Simulation summary

With PET-OMat-S (machine-learned potential), we obtain for CoNi3Ge2Si2 (space group Pm) (-3% uniaxial strain along [010]) a volume of 12.7 A^3/atom.